DFT (r2SCAN) run on Sn2Ag3Si3P6 (I-43m), (321) surface (remark: may be polar) finished: specific surface energy = 0.9 J/m^2
r²SCAN+rVV10 run on ordered CuMg2.5Cd1.5I9 (P321), (01-11) surface finished: specific surface energy = 0.1 J/m^2
DFT (r2SCAN) run on Al3Zr5C (P6_3/mcm), (20-21) surface finished: specific surface energy = 2.0 J/m^2
r²SCAN+rVV10 run on CdBeAs4 (F222), (010) surface finished: specific surface energy = 0.5 J/m^2
r²SCAN+rVV10 run on K2Sn2S3 (I213), (301) surface finished: specific surface energy = 0.3 J/m^2
r²SCAN+rVV10 run on ordered Hg0.25Cd0.75Te (P-43m), (331) surface finished: specific surface energy = 0.4 J/m^2
DFT (r2SCAN) run on ordered Cs2Ga0.5Al0.5Bi2 (P2_1/m), (130) surface (remark: perhaps lowered by a distortion) finished: specific surface energy = 0.2 J/m^2
DFT (r2SCAN) run on LiCuSb2Te4 (R3m), (0001) surface finished: specific surface energy = 0.2 J/m^2
DFT (r2SCAN) run on K3TeSeSBr (Pm), (10-1) surface finished: specific surface energy = 0.2 J/m^2
r²SCAN+rVV10 run on Cs2In2Sb2I (Immm), (017) surface finished: specific surface energy = 0.3 J/m^2
DFT (r2SCAN) run on TlCsP2S6 (Imm2), (011) surface finished: specific surface energy = 0.1 J/m^2
DFT (r2SCAN) run on ordered In0.5Ga0.5S (R3m), (0001) surface finished: specific surface energy = 0.0 J/m^2
DFT (r2SCAN) run on Pt5HgZn4 (P4/mmm), (105) surface finished: specific surface energy = 1.3 J/m^2
r²SCAN+rVV10 run on SiPF7 (Pmn2_1), (011) surface finished: specific surface energy = 0.1 J/m^2
DFT (r2SCAN) run on Ti3Bi3O11 (P2/c), (011) surface finished: specific surface energy = 0.8 J/m^2
DFT (r2SCAN) run on rock-salt indium(III) arsenide, (110) surface finished: specific surface energy = 0.5 J/m^2; vs measured: InAs (F-43m): surface energy 0.43 J/m² (single crystal, (110) face, indentation)
DFT (r2SCAN) run on CdCsIBr2 (P4/mmm), (211) surface finished: specific surface energy = 0.1 J/m^2
r²SCAN+rVV10 run on Y2HfS5 (Pnma), (103) surface finished: specific surface energy = 0.9 J/m^2
r²SCAN+rVV10 run on Cs2NaPt3RhTe6 (R-3m), (0001) surface finished: specific surface energy = 0.3 J/m^2
DFT (r2SCAN) run on ordered Ga0.2Al0.8As (R3m), (11-20) surface finished: specific surface energy = 0.8 J/m^2
DFT (r2SCAN) run on Ga2Zn4VNb (P4/mmm), (001) surface finished: specific surface energy = 1.8 J/m^2
DFT (r2SCAN) run on Ga6ZnSiAs8 (F-43m), (331) surface (remark: may be polar) finished: specific surface energy = 0.9 J/m^2
DFT (r2SCAN) run on CuMgS2 (R3m), (10-14) surface finished: specific surface energy = 0.4 J/m^2
DFT (r2SCAN) run on Li2Cd3GeTe3Se3 (P1), (010) surface finished: specific surface energy = 0.2 J/m^2